Compound; Symmetry; System; Functional; Ionisation energy [eV]
Ga4GeSb2Te(100); I-42m, #121; 9.0 Å film; HISS; 4.67
AlCOY(11-20); R-3m, #166; 8.6 Å film; r²SCAN; 3.31
H6Li2Pt(111); Fm-3m, #225; 7.6 Å film; optB88-vdW; 6.47
Cd4HgS4Se(11-20); R3m, #160; 6.2 Å film; N12; 5.59